1. bare W(110), one impact of a neutral 35 eV Ar atom, incident along the normal, aimed at a point 0.1 Å from the middle of the widest gap between the top atoms, on a line that passes 1.57 Å from W at the top and 1.73 Å from W at the top, slab at 0 K: r2SCAN molecular dynamics (remark: one trajectory, not a mean) kinetic energy of the remaining atoms at the end of the simulation (703 fs) 6.22 eV, increase in potential energy at the end of the 703 fs run 6.73 eV, heat carried away to the surrounding material via damping during the entire 703 fs simulation 15.73 eV
2. free-standing SLG, one impact of a neutral 25 eV Ar atom, incident along the normal, aimed at a point 0.1 Å from the highest C atom, on a line that passes 0.10 Å from C at the top and 1.36 Å from C at the top, slab at 0 K: r2SCAN molecular dynamics (remark: one trajectory, not a mean) kinetic energy of the remaining atoms at the end of the simulation (173 fs) 6.02 eV, increase in potential energy at the end of the 173 fs run 14.83 eV, heat carried away to the surrounding material via damping during the entire 173 fs simulation 2.60 eV
3. reconstructed clean β-Si3N4(0001), one impact of a neutral 25 eV Ar atom, incidence 0° from the normal, target 0.1 Å from the outermost atom, N, straight path 0.10 Å from N at the top and 1.47 Å from Si located 0.6 Å below the top, T_slab = 0 K: r2SCAN molecular dynamics (remark: one trajectory, not a mean) kinetic energy of the remaining atoms at the end of the simulation (534 fs) 3.43 eV, increase in potential energy at the end of the 534 fs run 3.71 eV, heat carried away to the surrounding material via damping during the entire 534 fs simulation 16.89 eV
4. dimerized Si(100) (2×1) with a single Cl chemisorbed on every dimer atom, one impact of a neutral 25 eV He atom, incident along the surface normal, aim point 0.1 Å from the topmost Si, trajectory 0.75 Å from Cl (1.9 Å above the top) and 0.10 Å from a top Si, T = 0 K: r2SCAN molecular dynamics (remark: one trajectory, not a mean) kinetic energy of the remaining atoms at the end of the simulation (541 fs) 3.11 eV, increase in potential energy at the end of the 541 fs run 7.65 eV, heat carried away to the surrounding material via damping during the entire 541 fs simulation 4.33 eV